* Fe2PdPt3 [Fddd, orthorhombic]: r2SCAN C44 93.4 GPa, C55 46.2 GPa, C66 97.3 GPa
* Ca2Ir3Si5 [C2/c]: r2SCAN C46 -13.4 GPa